First-principles data

According to TPSS, ScIn3O6 (P-3m1) has a computed E_gap of 1.17 eV.